DFT results

Compound, Space group, System, Theory, Remark, Result
ReAlGe (rhenium aluminum germanide), #129, -, r²SCAN, -, rise of the highest Raman-active line for 1% of linear compression 17.2 cm⁻¹
La3NdNi2Ti2O12, P-1, -, r²SCAN, 4f levels left out, calculated least direct gap 1.70 eV
LaCo2B2, I4/mmm, -, revTPSS, -, magnetic moment 0.00 μB per atom
Sc3Al5O12 (scandium aluminum oxide), #230, -, an optimally tuned hybrid (PBE-based), -, "calculated excess of the least direct gap over the band gap, by the optimally tuned hybrid 0.03 eV; tuned share of exact exchange at short range 32.2 %; spread of the Wannier function that it's tuned on 1.00 Å²"
BiAsTe3, #160, "temperature: 600, bands: hse06, carriers: holes, doping: 19", "strained cells' levels (r²SCAN, without spin-orbit coupling)", -, holes' deformation potential 3.5 eV
TlPb6BiNiSi6O21, #161, -, r²SCAN, -, bulk modulus 44 GPa
CdGe4Si3O12, #173, -, HSE, -, calculated least direct gap 4.73 eV; density 2.80 g/cm³
LiScRhSb, F-43m, -, GGA-PBEsol, -, formation energy -0.89 eV per atom
Rb3Hf3Ge3TaO16, #160, -, r²SCANh, -, formation energy -2.75 eV per atom
Be2B3C2N7, #8, -, rev-vdW-DF2, -, magnetic moment 0.00 μB per atom
Ag2ZnSiTe4, I-42m, (103) surface, r²SCAN, -, surface energy 0.34 J/m²
Cu2PuO4, I41/a, -, r²SCAN+U, -, shear modulus 58 GPa; Young's modulus 158 GPa
ordered Hg0.25Cd0.75Se, #31, (210) face, r²SCAN+rVV10, -, surface energy 0.38 J/m²
Mn3Al5N8 (manganese aluminum nitride), #156, -, r²SCAN, -, formation energy -1.09 eV per atom
trirutile-type MgTa2O6, -, "temperature: 300, grain: 20", r²SCAN, -, lattice thermal conductivity in its best direction at 300 K by the Boltzmann equation in r2SCAN 6.66 W/(m K); mean lattice thermal conductivity with one isotope of each element at 300 K by the Boltzmann equation in r2SCAN 6.34 W/(m K); share of the heat-carrying phonons' scattering that is by four-phonon collisions at 300 K by the Boltzmann equation in r2SCAN 14.4 %; free path beyond which half of the heat is carried at 300 K by the Boltzmann equation in r2SCAN 20.8 nm; lattice thermal conductivity along a at 300 K by the Boltzmann equation in r2SCAN 6.66 W/(m K); lattice thermal conductivity along b at 300 K by the Boltzmann equation in r2SCAN 6.66 W/(m K)
ordered SnAs0.25P0.75, #148, "temperature: 600, bands: hse06, carriers: holes, doping: 19", perturbation theory (r²SCAN), -, "electronic permittivity, as AMSET was given it 15.0"
TaMo2 intermetallic, #139, spin-orbit: if heavy, "the Boltzmann equation for a metal (on r²SCAN's electron-phonon coupling, with PBEsol's spin-orbit correction)", -, "phonon-limited resistivity at 300 K 4.45 μΩ cm; phonon-limited resistivity at 300 K along the best direction in r2SCAN, with any correction for spin-orbit coupling 4.06 μΩ cm; ratio of the highest to the lowest resistivity by direction in r2SCAN, with any correction for spin-orbit coupling 1.35; mean free path of electrons at 300 K in r2SCAN, with any correction for spin-orbit coupling 22.7 nm; Drude lifetime of the electrons at 300 K in r2SCAN, with any correction for spin-orbit coupling 24.2 fs; resistivity at 300 K of a square wire 8 nm wide in r2SCAN, with any correction for spin-orbit coupling 16.7 μΩ cm"
Hf8O15 (hafnium oxide), #44, -, r²SCAN, -, formation energy -3.63 eV per atom
KNaSrHgSbAs, #26, -, r²SCAN+rVV10, -, shear modulus 21 GPa; Young's modulus 50 GPa
RhSbTe, P213, temperature: 300, "Boltzmann equation in PET-MAD, on a structure that the potential relaxed and DFT didn't", -, share of the lattice thermal conductivity that is tunnelling between modes at 300 K by the Boltzmann equation in a learned potential 1.48 %; share of the heat-carrying phonons' scattering that is by four-phonon collisions at 300 K by the Boltzmann equation in a learned potential 4.2 %; free path beyond which half of the heat is carried at 300 K by the Boltzmann equation in a learned potential 90.9 nm; lattice thermal conductivity along a at 300 K by the Boltzmann equation in a learned potential 17.67 W/(m K); lattice thermal conductivity along b at 300 K by the Boltzmann equation in a learned potential 17.67 W/(m K); lattice thermal conductivity along c at 300 K by the Boltzmann equation in a learned potential 17.67 W/(m K)
CuZnSi, P63/mmc, -, r²SCAN, -, root-mean-square Fermi velocity 11.80 10⁵ m/s; plasma frequency along a 7.77 eV; plasma frequency along b 7.77 eV; plasma frequency along c 10.34 eV
Ti4ON3, #221, -, r²SCAN, -, contrast of the reflectance between polarisations at 555 nm 0 points
Zr2Rh5PtB (zirconium rhodium platinum boride), #107, -, r²SCAN, -, density 11.50 g/cm³; cohesive energy 6.53 eV/atom; states at Fermi level 0.675 per eV per atom
Mg2Fe3GeSi2N8, P-4, -, r²SCAN, -, shear modulus 90 GPa; Young's modulus 233 GPa
LaAsTe, #62, -, r²SCAN+rVV10, -, formation energy -1.52 eV per atom
KHg2AlTe4 (potassium mercury aluminum telluride), #23, -, r²SCAN, -, lattice thermal conductivity in its best direction at 300 K by the Boltzmann equation in r2SCAN 0.64 W/(m K)
Li2B (lithium boride), #63, (001) face, r²SCAN+rVV10, -, work function 2.66 eV
LuScPt2Sb2 (lutetium scandium platinum antimonide), #115, -, r²SCAN, -, volume 22.1 Å³ per atom
KTb2AgSe4 (potassium terbium silver selenide), #63, -, r²SCAN+rVV10, -, formation energy -1.73 eV per atom
Ti3VSi4 (titanium vanadium silicide), #6, -, r²SCAN, -, magnetic moment 0.00 μB per atom
Be3AlPSe3, #26, (010) face, r²SCAN, -, ionization energy 5.94 eV
Y2ZrN3, P-3m1, spin-orbit: if heavy, r²SCAN, -, "resistivity at 300 K of a square wire 8 nm wide in r2SCAN, with any correction for spin-orbit coupling 36.2 μΩ cm"